DFT results

[HSE06] tetragonal KC (space group I4_1/acd, #142), substitutional B impurity at the C site, substituted fraction x = 1/16: a-axis lattice constant = 7.645 Å, lattice parameter c = 14.64 Å, average distance from the dopant site to its nearest neighbor = 1.378 Å, change in cell volume per atom = 1.108 %
[HSE06] trigonal La3Al5SnO14 (space group P321, #150): atomic volume = 12.7 Å³/atom
[HSEsol] CuAl5, (110) film, about 9 Å thick ({111} on the underlying cubic axes): workfunction = 3.92 eV
[r2SCAN+SOC] hexagonal IrRhZn4Si2(11-20) surface (space group P-6m2, #187), 8.1 Å slab: calculated band gap = 0.00 eV
[LDA] monoclinic Sc3AsTe3(010) surface (space group P2_1/m, #11), 3.9 Å slab: electron affinity (EA) = 4.56 eV
[PBEsol+DMFT] trigonal CV2 (space group P-3m1, #164), substitutional O impurity at the C site, substituted fraction x = 1/9: maximum PM-phase persistent d-shell moment = 0.105 μ_B, largest instantaneous d-shell moment m_inst = 1.811 μ_B
[PBEsol] monoclinic Pt2NiCu3(100) surface (space group C2/m, #12), 7.8 Å slab: E_surf = 2.26 J/m2
[r2SCAN] Ba2S (space group P4/nmm), neutral Ba interstitial, 24-atom cell: maximum host-atom displacement = 0.162 Å